With r2SCAN+D3(BJ)-ATM, we obtain for the (0001) face of ZnCu2Mg4 [R-3m] (d_slab = 21.1 Å) an E_surf of 1.0 J m-2.